DFT results

Ti3Ag(100) slab (P4/nmm), d_slab = 5.7 Å by DFT-PBEsol (remark: doubtful: the cells may differ in a second way, such as a distortion that only some of them made, so their differences needn't come from the stated change) -> work function 3.70 eV
PtAg5, (10-10)-oriented slab, thickness ≈ 13 Å, indexed as {11-20} in the underlying hexagonal cell by DFT-HSE06 -> work function 4.20 eV
HfTiN (P3m1), (11-20) surface, 15.5 Å film by DFT-PBEsol -> work function 3.20 eV
Mn3P(100) slab (I-4), d_slab = 8.8 Å by DFT-PBEsol (remark: doubtful) -> work function 4.39 eV
Co3Ga, (100)-oriented slab, thickness ~7 Å, Sn replacing the outermost Ga atoms by v2-sregTM -> work function 4.57 eV
Hf2Zn2Ga (P4/mbm), (100) surface, 12.8 Å film by OFR2 -> work function 3.70 eV
Au2SnSb(11-20) slab (R-3m), d_slab = 8.1 Å by r²SCAN+SOC -> work function 4.60 eV
Ba2In3Bi2, (100)-oriented slab, thickness: approx. 12 Å, indexing: ordered cell, substitution: Pb for outermost Bi by WC -> work function 2.96 eV
Ir5InAl4(110) slab (P4/mmm), d_slab = 8.4 Å by DFT-r2SCAN -> work function 5.02 eV
Fe4Pt3Ni(110) slab (P4/mmm), d_slab = 9.4 Å by DFT-r2SCAN -> work function 4.82 eV
Sc2NiAl4Si2, (001)-oriented slab, thickness: approx. 9 Å, indexing: ordered cell, substitution: Lu for outermost Sc by DFT-HSE06 (remark: doubtful) -> work function 2.79 eV
MgAgZn2(100) slab (I-4m2), d_slab = 8.2 Å by DFT-r2SCAN -> work function 3.97 eV
FeCoSi(010) slab (Pnma), d_slab = 3.7 Å by DFT-r2SCAN -> work function 4.58 eV
IrCo3Te8 (C2/m), sheet, 2 layers by HISS -> work function 5.55 eV
C49-titanium disilicide(110) slab, d_slab = 17.0 Å by DFT-HSE06 -> work function 3.31 eV; vs experiment: TiSi2 (Fddd): work function = 3.95 eV
FeCo5Ni2 (I4/mmm), (100) surface, 3.5 Å film by DFT-HSE06 (remark: doubtful: the cells may be in different spin or electronic states, so their differences needn't come from the stated change) -> work function 4.03 eV